When TlCaUBr6 in P-31c is calculated with r²SCAN+U, the first-neighbor distance r(Ca–Br) is 2.90 Å, the first-neighbor distance r(U–Br) is 2.93 Å and the first-neighbor distance r(Tl–Br) is 3.34 Å. When triclinic AgCu2GeF8 in P-1 is calculated with r²SCAN, the first-neighbor distance r(Ge–F) is 1.80 Å, the first-neighbor distance r(Cu–F) is 1.95 Å and the first-neighbor distance r(Ag–F) is 2.34 Å. When tetragonal TaW4Mo5 in P4/mmm is calculated with r²SCAN, the first-neighbor distance r(W–Mo) is 2.72 Å and the first-neighbor distance r(Ta–Mo) is 2.78 Å. When rhombohedral Li2TlAsBr6 in R-3 is calculated with r²SCAN+rVV10, the first-neighbor distance r(As–Br) is 2.65 Å, the first-neighbor distance r(Li–Br) is 2.68 Å and the first-neighbor distance r(Tl–Br) is 3.27 Å. We ran r²SCAN+rVV10 on La4SbP2 in Cmcm and found that its first-neighbor distance r(La–P) is 2.88 Å and its first-neighbor distance r(La–Sb) is 3.20 Å. We ran r²SCAN on Ni2AuTe3 in P-3m1 and found that its first-neighbor distance r(Ni–Te) is 2.48 Å and its first-neighbor distance r(Ni–Au) is 2.72 Å. We ran r²SCAN on trigonal K3PaU2O9 in P-3m1 and found that its first-neighbor distance r(U–O) is 2.15 Å, its first-neighbor distance r(Pa–O) is 2.17 Å and its first-neighbor distance r(K–O) is 3.04 Å. We ran r²SCAN on orthorhombic Sc3Ir in Pnma and found that its first-neighbor distance r(Sc–Ir) is 2.58 Å. When hexagonal Sc4SbN3 in P63/mmc is calculated with r²SCAN, the first-neighbor distance r(Sc–N) is 2.18 Å and the first-neighbor distance r(Sc–Sb) is 3.01 Å. When orthorhombic Sr2Ga2Sn3 in Cmcm is calculated with r²SCAN, the first-neighbor distance r(Ga–Sn) is 2.83 Å, the first-neighbor distance r(Sr–Ga) is 3.41 Å and the first-neighbor distance r(Sr–Sn) is 3.46 Å. We ran r²SCAN+rVV10 on triclinic C24H28F10N2O6 in P-1 and found that its first-neighbor distance r(H–N) is 1.01 Å, its first-neighbor distance r(C–H) is 1.09 Å, its first-neighbor distance r(C–F) is 1.34 Å, its first-neighbor distance r(C–N) is 1.37 Å and its first-neighbor distance r(C–O) is 1.41 Å. We ran r²SCAN on tetragonal La2RhIrP2O2 in P-4m2 and found that its first-neighbor distance r(Ir–P) is 2.36 Å, its first-neighbor distance r(La–O) is 2.36 Å and its first-neighbor distance r(Rh–P) is 2.36 Å.